Simulation summary

Task: estimate the RPBE ΔSCF on r2SCAN+rVV10 geometries result for a surface Ru atom (bonded to 9 Ru, and to O of the adsorbate; 0.1 Å above the adsorbate-free surface's top heavy atom) beside intact adsorbed SiMe3(OEt) on clean Ru(0001) surface (surface concentration Γ = 0.99 nm⁻²) (remark: its lab check passed, but had no case like this; at best metastable, as a reacted form is lower).
Answer: Ru 3d5/2 core-level binding energy relative to EF (calibrated against one experimental peak) 279.74 eV and ΔEB(Ru 3d5/2) relative to the substrate line -0.25 eV

Q: What does r2SCAN ΔSCF on r2SCAN+rVV10 geometries give for a surface Ru atom (bonded to 6 Al and 4 Ru, and to F and B of the adsorbate; 0.1 Å above the adsorbate-free surface's top heavy atom; one of 2 alike) beside intact adsorbed BF3 on clean RuAl(110) slab (surface concentration Γ = 1.00 nm⁻²) (remark: its lab check passed, but had no case like this; its calibration, in a metal, may not carry over)?
A: The Ru 3d5/2 core-level binding energy relative to EF (calibrated against one experimental peak) is 278.69 eV.